Simulation summary

YScPt2 in P4/mmm was studied in r²SCAN, where its Y 4d projected DOS at the Fermi level (states/eV per Y atom) equals 0.50, its Sc 3d projected DOS at the Fermi level (states/eV per Sc atom) equals 0.55 and its Pt 5d projected DOS at the Fermi level (states/eV per Pt atom) equals 0.21.
Within r²SCAN with spin–orbit coupling, hexagonal PbTe in P63/mmc, no. 194 is found to have a spin-orbit-induced spin splitting in the valence band of 0.00 meV, a VB spin-splitting coefficient α of 0.00 eV Å, a conduction-band spin splitting Δc of 0.00 meV and a CB spin-splitting coefficient α of 0.00 eV Å.
Ca2TaWN5 in Cmc21 was studied in r²SCAN, where its splitting of the top two valence bands equals 0.15 eV.
Within r²SCAN+rVV10, CdSb2F12 in P-1 is found to have a V/N of 13.8 Å³/atom.
triclinic C22H14O in P-1, no. 2 was studied in r²SCAN+rVV10, where its electron band mass equals 5.30 mₑ.
Within r²SCAN+U, monoclinic Ag3PuCl2F6 in C2/m, no. 12 is found to have a ρ × λ (worst axis) of 627 ×10⁻¹⁶ Ω m² and a transport spin polarisation of 44 %.
rhombohedral Rb4La3CeSe8 in R-3m, no. 166 was studied in r²SCAN+rVV10, where its K0 equals 36 GPa.
MgRh4B4 in P42/nmc was studied in r²SCAN, where its Drude plasma frequency equals 3.76 eV, its rms Fermi velocity ⟨v_F²⟩^(1/2) equals 4.94 ×10⁵ m/s, its bulk resistivity × electron mean free path equals 18.1 ×10⁻¹⁶ Ω m², its min. plasma freq. equals 3.64 eV, its largest principal plasma frequency equals 3.98 eV and its product of resistivity and electron mean free path along the most favourable axis equals 16.6 ×10⁻¹⁶ Ω m².
Within r²SCAN+U, monoclinic YbUSi2O7 in C2, no. 5 is found to have a NN Si–O separation of 1.63 Å, a NN Yb–O separation of 2.28 Å and a NN U–O separation of 2.30 Å.
tetragonal VPt7Ge2 in I4/mmm, no. 139 was studied in r²SCAN, where its magnitude of the spin contribution to the vanadium magnetic moment in the presence of SOC equals 1.63 μ_B.
orthorhombic NiP3O9 in Pbcm, no. 57 was studied in HSE, where its computed Eg equals 2.47 eV.
Within HSE, tetragonal Y2Si3O3N4 in P-421m, no. 113 is found to have a computed Eg of 4.10 eV.